Calculated properties

bare Mo(110), Si atom (in ClSi; bonded to Cl, and to 4 Mo of the surface; one of 2 alike) of reacted Si2Cl6 (split into 2 × ClSi (on Mo) and 4 × Cl (on Mo)), coverage 0.89 per nm² by PBEsol ΔSCF on r²SCAN+rVV10 geometries (remark: its lab check passed, but had no case like this; other products may be lower) => Fermi-referenced Si 2p3/2 XPS binding energy calibrated to a single measured peak 99.60 eV
HfO₂ (Pca2₁), lattice-matched to the polar phase's (111) plane under +2% biaxial strain, in its own preferred orientation by energy by r²SCAN+rVV10 (remark: not checked against measurements) => energy relative to the polar orthorhombic Pca2_1 film 0.0 meV per formula unit
amorphous InGaZnO₄ generated with a cooling rate of 3 K/ps, Zn atom (bonded to 4 O; 3.19 Å from the defect) at interstitial H (charge +1; as a hydroxyl; nearest metals Ga at 2.3 Å, In at 2.5 Å, In at 2.8 Å, In at 3.1 Å and Zn at 3.2 Å) by LAK on r²SCAN geometries (remark: such values missed their lab check; a learned potential made the glass) => C_Q(⁶⁷Zn) -31.0 MHz
silicon (amorphous, hydrogenated, 10 at.% H, cell formula H₁₂Si₁₀₈), reaction Si-Si + NH3 → Si-NH2 + H-Si of one molecule with one Si-Si bond, for a typical Si–Si bond of 2.36 Å, with 4 Si neighbors on the attacked atom and 4 on the leaving atom, whose other bonds make angles of 88°, 102° and 111° with this bond by r²SCAN+rVV10 (remark: this method missed its lab check on reaction energies; a learned potential made the glass; other bonds change too; some cells of the glass have a lower form; the search may have missed a lower form) => reaction free energy ΔG (T = 25 °C, p = 1 bar for each gas) 2.62 eV, reaction free energy ΔG (T = 400 °C, p = 1 bar for each gas) 3.25 eV, reaction free energy ΔG (T = 900 °C, p = 1 bar for each gas) 4.02 eV
the reaction Ti(CH3CH(CH3)O)4(NH2)* → Ti(CH3CH(CH3)O)4* + NH2* on N/Ti-terminated TiN(100) by r²SCAN+rVV10//rev-vdW-DF2 (remark: the same calculation in rev-vdW-DF2 missed its lab check) => E_TS − E_IS, with the adsorbed reactant as initial state 1.11 eV
Cl/Si(100)-(2×1) (1 ML, one Cl per dimer atom), Ru atom (in O4Ru; bonded to 4 O, and to Si of the surface) of reacted RuO4 (split into Ru (on Si) and 4 × O (on Si)), surface coverage 0.85 nm⁻² by r²SCAN ΔSCF on r²SCAN+rVV10 geometries (remark: its lab check passed, but had no case like this; its calibration, in a metal, may not carry over; other products may be lower; less sure, as electrons probably drifted into a level that the hole pulls down; less sure for a transition metal in a compound) => Ru 3d5/2 core-electron binding energy (CEBE) from the adsorbate-free substrate's vacuum level on a scale anchored to one measured line 284.52 eV
reaction Ru(Me-amd)2(CO)2(g) + 2 H2(g) → Ru(s) + 2 CH3CHNCH3(g) + C2H2(g) + 2 CO(g) + 2 NH3(g), Me-amd: N,N'-dimethylacetamidinate by RPBE//rev-vdW-DF2 (remark: this method missed its lab check, putting depositions too far uphill) => ΔE_rxn (electronic) 2.34 eV, reaction Gibbs energy at 200 °C with all gaseous species at partial pressures of 1 bar -0.75 eV, reaction Gibbs energy at 300 °C with all gaseous species at partial pressures of 1 bar -1.39 eV, reaction Gibbs energy at 400 °C with all gaseous species at partial pressures of 1 bar -2.01 eV
dried a-SiO₂ slab with a free OH coverage of 1.4 nm⁻² and strained Si exposed at the surface, S atom (bonded to H and C, and to Si of the surface) of intact adsorbed MeSH, surface coverage 0.69 nm⁻² by r²SCAN+rVV10 (remark: one small patch, and a learned potential made the glass; the surface is metastable, as it has a lower form) => bond length d(S-H) 1.34 Å, bond length d(S-C) 1.81 Å, adsorbate–surface S–Si bond length 2.33 Å, z − z(top heavy atom of the adsorbate-free surface) 0.6 Å
amorphous Al₂O₃ with 7.2 OH/nm², reaction O-[C4H12NSi]* + MoCp2H2 → O-MoH(C5H5)2* + [C4H12NSi]H (MoCp2H2 = bis(cyclopentadienyl)dihydridomolybdenum) at a full inhibitor layer of bis(dimethylamino)dimethylsilane (bound by SiMe2(NMe2)2 + H* → SiC4H12N* + C2H7N; 1.8 per nm²), less one molecule per cell,, 1.11 nm² supercell by ωB97M-V//r²SCAN+rVV10 (remark: not checked against measurements; from a constrained structure, not a true saddle; one patch of a glass that a learned potential made; the slab has a lower form) => ΔE_TS (vs. separated reactants) 2.22 eV, reaction barrier from the adsorbed state 3.46 eV
amorphous In-Ga-Zn oxide (In:Ga:Zn = 10:1:1), In atom (bonded to 6 O at 2.09 to 2.57 Å), defect-free, quenched sample 1 by HSE06 on r²SCAN geometries (remark: such values missed their lab check, which had only other elements; a learned potential made the glass) => indium-115 quadrupolar coupling C_Q 214 MHz
RuSi (Pm-3m), Si on Ru's site paired with one Ru vacancy by r²SCAN (remark: not checked against measurements; may depend on the cell's size) => ΔV_m 2.3 Å^3, Vineyard attempt frequency 52 THz, modulus of the transition state's imaginary vibrational frequency 1.7 THz
3C-silicon carbide (F4̄3m, cubic), (Ge_Si–V_Si) defect complex, ground-state configuration along the migration path by r²SCAN (remark: not checked against measurements) => Ω_rel at q = 0 -6.1 Å^3